According to HSE06, O interstitial in amorphous In-Ga-Zn-O (In:Ga:Zn = 4:1:1) (site that forms a peroxide in charge state 0, with one O bonded to In at 2.16 and 2.18 Å and the other to Zn at 2.07 Å and In at 2.32 and 2.40 Å) (remark: a learned potential made the glass; not checked against measurements, and a related check on crystals missed; one site in one model) has a (0/2-) level relative to the valence band maximum of 1.45 eV.

According to r2SCAN, Fe on Si's site at the perfect screw dislocation in silicon (Si) (Fd-3m) (Burgers vector 1/2⟨110⟩, line along ⟨110⟩, core structure: glide set, reconstructed with a double period, one defect per 15.4 Å of line) has a nearest-neighbor distance of Fe in bulk, q = -1 of 2.37 Å, a q_Löwdin(Fe), bulk, defect charge -1 of 0.96 e and a m_Hirshfeld(Fe) in the bulk, q = -1 of 3.45 μ_B.

According to PBEsol ΔSCF on r²SCAN+rVV10 geometries, a surface Hf atom (bonded to 6 O, and to N of the adsorbate; 1.5 Å below the adsorbate-free surface's top heavy atom) beside intact adsorbed SiMe2(NMe2)2 on hydroxylated monoclinic HfO2(-111), with 2.3 terminal OH and 2.3 bridging OH per nm² (coverage 0.76 per nm²) (remark: its lab check passed, but had no case like this; less sure for a transition metal in a compound) has a Hf 4f7/2 binding energy shift relative to the substrate peak of 0.21 eV.

According to r²SCAN-D4//ωB97X-D3(BJ), gaseous Os(OH)2 (name: dihydroxoosmium) (remark: not checked against measurements) has a vertical photodetachment energy of the anion of 2.13 eV.

At the LAK with a full core hole on r²SCAN geometries level, an O atom (neighbours Ga at 1.86 Å (which has 4 O), Zn at 1.96 Å (4 O), In at 2.31 Å (6 O), In at 2.35 Å (5 O)) in amorphous InGaZnO4 (cooled at 270 K/ps) (defect-free, quenched sample 3, 1 eV broadening, energy scale calibrated to ZnO's measured peak) (remark: not checked against measurements; a learned potential made the glass) shows an absolute height of the 1st of 3 peaks in the oxygen K-edge absorption spectrum of 1.14 Mb, an O K-edge XAS peak cross-section (peak 2 of 3) of 0.44 Mb and an O K-edge XANES intensity at the top of peak 3 of 3 (as a cross section) of 0.34 Mb.

According to rev-vdW-DF2, CH3CHCH/CoSi(100) with mixed Co/Si termination has a sum of net atomic Bader charges over the adsorbate of -0.80 e, a work function shift on adsorption at 1 adsorbate per 1.17 nm² of -0.25 eV and a highest harmonic vibrational frequency of the adsorbate of 3016 cm-1.

At the HSE06 on r²SCAN+rVV10 geometries level, the 180° domain wall on (10-10) in R3c LiNbO3 (the X wall) (remark: not checked against measurements) shows a calculated energy band gap (of a single domain, on the supercell's k-mesh) of 5.02 eV, a calculated energy band gap (with the walls, on the supercell's k-mesh) of 4.19 eV, a valence-band edge shift with respect to the single domain of 0.19 eV and a ΔEc relative to a single domain of -0.65 eV.

According to r2SCAN, a H–H defect pair (H_i–H_i) in rutile titanium dioxide (P4_2/mnm) (charge +2, C1 symmetry, local vibrational mode: the 4th highest of 4, a bend or wag of H across its bond to O) (remark: the perfect host has unstable modes in r2SCAN) has a harmonic frequency ω of 1067 cm-1 and a harmonic LVM frequency with one ¹⁶O located 0.98 Å from the defect H replaced by ¹⁸O of 1066 cm-1.